With DD-PBE0 on HSE06 geometries, we obtain for the complex formed by N replacing O and Zr replacing Si in alpha-quartz SiO₂ (q = +2, S = 1/2, approximately C1 symmetry) a total spin population on the N atoms of 0.65 electrons, a total spin population on the O atoms of 0.34 electrons, a total spin population on the Si atoms of 0.01 electrons and a total spin population on the Zr atoms of 0.00 electrons.
With r2SCAN on HSE06 geometries, we obtain for a Rh interstitial in β-Si₃N₄ (charge state -2, total spin S = 1/2, approx. point group C3h) (remark: this charge is never the stable one) a total spin population on the N atoms of 0.50 electrons, a total spin population on the Rh atoms of 0.25 electrons and a total spin population on the Si atoms of 0.25 electrons.
Calculations on vanadium replacing Si in sinoite (Si₂N₂O) (q = 0, S = 1/2, approximately C1 symmetry) with PBEsol on HSE06 geometries yield a total spin population on the N atoms of 0.03 electrons, a total spin population on the O atoms of 0.02 electrons, a total spin population on the Si atoms of 0.05 electrons and a total spin population on the V atoms of 0.91 electrons.
With DD-PBE0 on HSE06 geometries, we obtain for the complex formed by N replacing O and Sc replacing Zr in monoclinic ZrO₂ (defect charge +1, S = 1/2, O position (3 × Zr, d_avg = 2.09 Å), ~C1 point symmetry) a total spin population on the N atoms of 0.78 electrons, a total spin population on the O atoms of 0.21 electrons, a total spin population on the Sc atoms of 0.00 electrons and a total spin population on the Zr atoms of 0.02 electrons.
Calculations on the complex formed by N replacing O and Y replacing Ti in anatase TiO₂ (I4₁/amd) (q = +1, S = 1/2, approximate Cs symmetry) with r2SCAN on HSE06 geometries yield a total spin population on the N atoms of 0.67 electrons, a total spin population on the O atoms of 0.35 electrons, a total spin population on the Ti atoms of -0.03 electrons and a total spin population on the Y atoms of 0.00 electrons.
Calculations on N on O's site next to a vacancy of O in ZrSiO4 (I41/amd) (charge 0, spin 1/2, about Cs symmetry) with r2SCAN on HSE06 geometries (remark: this charge is never the stable one) yield a total spin population on the N atoms of 0.11 electrons, a total spin population on the O atoms of 0.24 electrons, a total spin population on the Si atoms of 0.45 electrons and a total spin population on the Zr atoms of 0.20 electrons.